Simulation summary

Crystal	System	Theory	Remark	Initial-state O 1s binding-energy shift (relative to its element's mean in the defect-free film) [eV]	Initial-state O 1s binding-energy shift (relative to the same atom without the defect) [eV]
amorphous InGaZnO_x (In/Ga/Zn molar ratio 3/2/1)	O atom (bonded to 1 In, 1 Ga and 1 Zn; 3.81 Å from the defect) at interstitial H (charge -1; as a hydroxyl; nearest metals In at 2.4 Å, Zn at 2.4 Å, In at 2.5 Å, Ga at 2.6 Å and In at 3.1 Å)	r2SCAN	not checked against measurements; a learned potential made the glass; metals trap two of the electrons, and in HSE06 such forms are almost never as stable as charge +1; without the cell's charged background, about 0.2 eV higher per unit of positive charge; with the core hole its sign may differ	0.29	0.30
amorphous ternary oxide containing indium and gallium in a mole ratio of 1 to 5	O atom (bonded to 2 In and 2 Ga; 3.83 Å from the defect) at an O vacancy holding two H (charge +2; as one H on metal and a hydroxyl; the missing O was bonded to 3 Ga; nearest metals Ga at 1.9 Å, Ga at 1.9 Å, Ga at 3.1 Å, Ga at 3.8 Å and Ga at 3.9 Å)	r2SCAN	not checked against measurements; a learned potential made the glass; without the cell's charged background, about 0.2 eV higher per unit of positive charge; with the core hole its sign may differ	0.66	0.15
amorphous InGaZnO_x (In/Ga/Zn molar ratio 10/1/1)	O atom (bonded to 2 In and 1 Zn; 3.42 Å from the defect) at an O vacancy (charge 0; the missing O was bonded to 3 In and 1 Zn; nearest metals In at 2.1 Å, In at 2.1 Å, Zn at 2.6 Å, In at 2.9 Å and Zn at 3.7 Å)	r2SCAN	not checked against measurements; a learned potential made the glass; with the core hole its sign may differ	0.21	0.46
amorphous In-Ga-Zn oxide (In:Ga:Zn = 2:3:1)	O atom (bonded to 1 In and 2 Ga; to 2 Ga without the defect; 2.55 Å from the defect) at interstitial H (charge -1; as H on metal; nearest metals Ga at 1.7 Å, Zn at 1.7 Å, Ga at 2.5 Å, In at 3.5 Å and In at 3.6 Å)	r2SCAN	not checked against measurements; a learned potential made the glass; usually not the lowest form at this charge; includes a lasting rearrangement of the glass; without the cell's charged background, about 0.2 eV higher per unit of positive charge; with the core hole its sign may differ	-0.22	-0.27
amorphous ternary oxide containing indium and gallium in a mole ratio of 1 to 2	O atom (bonded to 2 In and 1 Ga; 3.99 Å from the defect) at an O vacancy (charge +2; the missing O was bonded to 2 In and 1 Ga; nearest metals Ga at 2.0 Å, In at 2.1 Å, In at 2.5 Å, In at 3.0 Å and In at 3.2 Å)	r2SCAN	not checked against measurements; a learned potential made the glass; without the cell's charged background, about 0.2 eV higher per unit of positive charge; with the core hole its sign may differ	-0.29	0.02
amorphous ternary oxide containing indium and zinc in a mole ratio of 2 to 1	O atom (bonded to 3 In and 1 Zn; 3.32 Å from the defect) at an O vacancy (charge +2; the missing O was bonded to 2 In and 1 Zn; nearest metals In at 2.4 Å, Zn at 2.6 Å, In at 2.8 Å, In at 3.0 Å and In at 3.1 Å)	r2SCAN	not checked against measurements; a learned potential made the glass; without the cell's charged background, about 0.2 eV higher per unit of positive charge; with the core hole its sign may differ	0.44	0.19
amorphous ternary oxide containing indium and gallium in a mole ratio of 2 to 1	O atom (bonded to 3 In and 1 Ga; 3.25 Å from the defect) at an O vacancy (charge 0; the missing O was bonded to 2 In and 2 Ga; nearest metals In at 1.8 Å, Ga at 1.8 Å, In at 2.1 Å, Ga at 2.3 Å and Ga at 3.7 Å)	r2SCAN	not checked against measurements; a learned potential made the glass; with the core hole its sign may differ	0.42	-0.10
amorphous ternary oxide containing indium and zinc in a mole ratio of 5 to 1	O atom (bonded to 3 In and 1 Zn; 2.58 Å from the defect) at an O vacancy holding one H (charge +1; as H on metal; the missing O was bonded to 3 In and 1 Zn; nearest metals In at 1.8 Å, In at 2.0 Å, Zn at 2.2 Å, In at 2.4 Å and In at 3.4 Å)	r2SCAN	not checked against measurements; a learned potential made the glass; includes a lasting rearrangement of the glass; without the cell's charged background, about 0.2 eV higher per unit of positive charge; with the core hole its sign may differ	0.31	0.16
amorphous ternary oxide containing gallium and zinc in a mole ratio of 2 to 1	O atom (bonded to 2 Ga and 1 Zn; 3.02 Å from the defect) at interstitial H (charge +1; as a hydroxyl; nearest metals Ga at 2.4 Å, Ga at 2.5 Å, Zn at 2.5 Å, Ga at 2.6 Å and Ga at 3.4 Å)	r2SCAN	not checked against measurements; a learned potential made the glass; includes a lasting rearrangement of the glass; without the cell's charged background, about 0.2 eV higher per unit of positive charge; with the core hole its sign may differ	-0.56	-0.15
amorphous ternary oxide containing indium and zinc in a mole ratio of 1 to 2	O atom (neighbours Zn at 1.96 Å (which has 4 O), Zn at 2.09 Å (4 O), Zn at 2.10 Å (4 O), In at 2.21 Å (5 O); 3.03 Å from the defect) at an O vacancy (charge +2; the missing O was bonded to 4 Zn; nearest metals Zn at 2.0 Å, Zn at 2.4 Å, Zn at 2.8 Å, Zn at 2.8 Å and Zn at 3.1 Å)	r2SCAN	not checked against measurements; a learned potential made the glass; includes a lasting rearrangement of the glass; without the cell's charged background, about 0.2 eV higher per unit of positive charge; with the core hole its sign may differ	0.45	0.94
amorphous ternary oxide containing indium and gallium in a mole ratio of 1 to 1	O atom (bonded to 2 In and 2 Ga; 3.89 Å from the defect) at interstitial H (charge -1; as a hydroxyl; nearest metals Ga at 2.3 Å, Ga at 2.6 Å, In at 2.6 Å, Ga at 2.6 Å and In at 2.7 Å)	r2SCAN	not checked against measurements; a learned potential made the glass; metals trap two of the electrons, and in HSE06 such forms are almost never as stable as charge +1; includes a lasting rearrangement of the glass; without the cell's charged background, about 0.2 eV higher per unit of positive charge; with the core hole its sign may differ	0.34	0.43
In2O3 (amorphous)	O atom (neighbours In at 2.01 Å (which has 5 O), In at 2.08 Å (5 O), In at 2.09 Å (5 O); 2.44 Å from the defect) at an O vacancy (charge +2; the missing O was bonded to 3 In; nearest metals In at 2.1 Å, In at 2.2 Å, In at 2.4 Å, In at 2.8 Å and In at 3.3 Å)	r2SCAN	not checked against measurements; a learned potential made the glass; without the cell's charged background, about 0.2 eV higher per unit of positive charge; with the core hole its sign may differ	0.11	0.81